Simulation summary

At the rev-vdW-DF2 level, adsorbed MoO2Cl2 on clean IrO2(110) (coverage 0.83 per nm², reacted: split into MoO2Cl (on Ir and O) and Cl (on Ir), 1 Mo-Cl bond opened) (remark: the same calculation in r2SCAN+rVV10 missed its lab check; the thin slab distorts; other products may be lower) shows a reactive adsorption energy E_ads vs. gas-phase adsorbate (more negative = stronger binding) of -3.42 eV.
At the transition-state theory with Eckart tunneling on PBE0-D3(BJ)//ωB97X-D3(BJ) level, the vapor-phase ligand metathesis of WOF4 with SiCl4 giving WOClF3 and SiCl3F (remark: not checked against measurements; part of the path wasn't followed, so the barrier may be higher) shows a common logarithm of the high-pressure limiting rate coefficient in cm³ molecule⁻¹ s⁻¹ at 100 °C of -25.6, a common logarithm of the high-pressure limiting rate coefficient in cm³ molecule⁻¹ s⁻¹ at 200 °C of -23.3, a common logarithm of the high-pressure limiting rate coefficient in cm³ molecule⁻¹ s⁻¹ at 300 °C of -21.8 and a common logarithm of the high-pressure limiting rate coefficient in cm³ molecule⁻¹ s⁻¹ at 400 °C of -20.7.
According to harmonic transition-state theory on optB88-vdW//rev-vdW-DF2, the reaction TiCpCl3* → TiCl3* + (Cp)* on Al-terminated Al3Ti(110) precovered with 17.1 Al per nm² (1.4 nm² cell) (remark: the same calculation in rev-vdW-DF2 missed its lab check on clean surfaces' barriers; the barrier may be too high, as the path starts above the reactants' lowest state; DFT didn't follow the whole path; may be too fast, as any rise to the separated fragments isn't counted) has a log10(k_f/s⁻¹) at 200 °C of -0.1, a log10(k_f/s⁻¹) at 300 °C of 2.2, a log10(k_f/s⁻¹) at 400 °C of 3.9 and a common logarithm of the reaction probability per molecule striking the surface from the gas at 300 °C of -6.9.
According to rev-vdW-DF2, the reaction Ru(tmm)(CO)3* → Ru(CO)3* + tmm* on Ru(10-15) precovered with 8.9 O per nm² (1.69 nm² cell, tmm: trimethylenemethane) (remark: this method missed its lab check on clean surfaces' barriers; the layer rearranges into a higher form than its reference, and a lower one may exist; an adsorbed state may be short-lived; the layer has a lower arrangement that the search missed; the search may have missed a lower arrangement of the layer) has an activation energy (E_a) relative to the adsorbed reactant state of 1.14 eV.
At the optB86b-vdW level, a bilayer of GaSe-type GaInS2 (S-Ga-In-S from the bottom) on SnS2 in AbC BaaB stacking (sites lettered from the bottom, anions in capitals, strained to a common lattice) (remark: not checked against measurements) shows a valence band edge E_v relative to the vacuum above the top surface of -6.673 eV and an E_CBM − E_vac (top side) of -5.828 eV.
At the RPBE ΔSCF on r²SCAN+rVV10 geometries level, a C atom (in C2H5Zn; bonded to 2 H, C and Zn) of the adsorbed product of the step ZnEt2 → ZnEt* + Et* on W(110), with half a layer of O in threefold hollows (2×1) (coverage 0.88 per nm²) (remark: not checked against measurements; the product may have lower forms) shows a core-level C 1s binding-energy shift (relative to C bonded to 2 H, C and Zn in gaseous ZnEt2, after adding the adsorbate-free surface's work function) of -1.28 eV.
According to transition-state theory on ωB97M(2)//PBE0-D3(BJ), the gas-phase reaction NiF2 + SiH4 → NiHF + SiH3F (remark: not checked against measurements; oxidative addition wasn't searched) has a log10 of the reaction frequency per molecule (s⁻¹) in 100 Pa of co-reactant at 200 °C of 2.9.
At the r2SCAN level, a manganese-on-boron substitution in c-boron nitride (remark: this charge state isn't settled) shows a Bader charge of the Mn atom in charge state +1 of 1.50 e and a Bader charge of the Mn atom in charge state 0 of 1.30 e.
At the HSE06 level, a calcium-on-gallium substitution neighboring a beryllium-on-gallium substitution in α-gallium nitride (charge -1, spin 1/2, about C1 symmetry, nucleus: Ga with 4 N at 1.94 to 1.96 Å, 3.25 Å from the atom with the most spin) shows a nuclear quadrupole coupling constant (NQCC) of gallium-69 of -8.83 MHz, a η of 0.27, a spin-up minus spin-down electron count in the atom's Voronoi cell of -0.002 electrons, an integrated s spin density inside the atomic PAW sphere of -0.001 electrons and a N_p↑ − N_p↓ in the atom's PAW sphere of -0.001 electrons.
According to ωB97M-V/C-PCM//B3LYP-D4, the wet-etch step in which HF, with H3O⁺ present, breaks the Si-Si bond of SiHF-Si on an edge of a ten-atom silicon cluster terminated by H (cluster model of the (100) Si face), in aqueous solution (3 further explicit waters, etchant at 1 mol/L, its parts already together, associative path) (remark: this method missed its lab check) has a Gibbs free energy of the reactant complex relative to the separated reactants at 25 °C of 35.7 kJ/mol, a ΔG(INT) vs. separated reactants (adduct, 25 °C) of 67.5 kJ/mol, a ΔG(25 °C) for separated reactants → TS2 (2 H transfers accompanying Si–Si cleavage) of 121.9 kJ/mol and a Gibbs energy ΔG of the post-reactive complex relative to the reactants at infinite separation (25 °C) of -63.2 kJ/mol.
According to PBEsol on rescaled r²SCAN geometries, a free-standing 0.83 nm diameter [100] nanowire of Nb3Al [Pm-3n] (16 atoms per repeat, as Al4Nb12) (remark: not checked against measurements) has a formation energy per atom relative to the parent bulk crystal at 0 K of 1.315 eV per atom and an excess energy normalized by the nominal surface area at 0 K of 2.52 J/m2.
At the PBEsol ΔSCF on r²SCAN+rVV10 geometries level, a surface O atom (bonded to 4 Zn; 1.6 Å below the adsorbate-free surface's top heavy atom) beside reacted HCl (split into Cl (on Zn) and H (on O)) on fluorinated ZnO(10-10) (wurtzite) with F at 11.9 per nm² (coverage 0.75 per nm²) (remark: its lab check passed, but had no case like this; the surface is metastable, as it has a lower form; other products may be lower) shows an O 1s binding energy (referenced to the vacuum level of the adsorbate-free surface, calibrated to one measured line) of 537.40 eV and an O 1s relative binding energy (substrate line set to zero) of 0.20 eV.